At the DFT (LDA) level, the (11-20) surface of LaAg2Zn (space group R-3m) (11.4 Å film) shows a near-Fermi-level density of states (DOS, window half-width ≈ 0.2 eV) of 0.786 states/eV per atom.
At the DFT (r2SCAN) level, a slab model of the (101) surface of YAuBi<sub>2</sub> (thickness ≈ 8 Å, indexed as {112} in the underlying tetragonal cell, Sb substituted for the outermost Bi) shows a near-Fermi-level density of states (DOS, window half-width ≈ 0.2 eV) of 0.473 states/eV per atom.
According to vdW-DF3-opt1, the NbIr<sub>2</sub>Cu (100) surface (space group I4/mmm) (3.9 Å slab) has a near-Fermi-level density of states (DOS, window half-width ≈ 0.2 eV) of 1.006 states/eV per atom.
At the r2SCAN+rVV10 level, the ScZrRu<sub>2</sub> (110) surface (space group Fm-3m) (9.0 Å slab) shows a near-Fermi-level density of states (DOS, window half-width ≈ 0.2 eV) of 0.852 states/eV per atom.